Task: estimate the DFT-r2SCAN result for GaAlAs<sub>2</sub> (space group P-4m2) in which Si replaces 3.12% of the As atoms (6.8×10²⁰ cm⁻³) (ordered alloy, neutral dopants in a periodic supercell, undoped r2SCAN lattice parameters, without SOC) (remark: not checked against measurements).
Answer: energy separation of the Γ valley from the lowest conduction band minimum in the undoped crystal 0.074 eV, shift of the Γ-point conduction band valley relative to E<sub>C</sub> after doping 0.019 eV, separation above the conduction band edge of the valley at 0.94 of the way from Γ to M, undoped host 0.304 eV and variation with doping of E<sub>c</sub> − E<sub>CBM</sub> for the valley at 0.94 of the way from Γ to M -0.016 eV

Q: What does TASK on r2SCAN geometries give for beryllium-doped GaAlAs<sub>2</sub> (P-4m2) with [Be_Ga] = 1.4×10²¹ cm⁻³ (12.5% of that sublattice) (ordered alloy, neutral dopants in a periodic supercell, undoped r2SCAN lattice parameters, without SOC) (remark: not checked against measurements)?
A: The energy separation of the Γ valley from the lowest conduction band minimum in the undoped crystal is 0.159 eV, the shift of the Γ-point conduction band valley relative to E<sub>C</sub> after doping is -0.019 eV, the separation above the conduction band edge of the valley at 0.94 of the way from Γ to M, undoped host is 0.352 eV and the variation with doping of E<sub>c</sub> − E<sub>CBM</sub> for the valley at 0.94 of the way from Γ to M is -0.049 eV.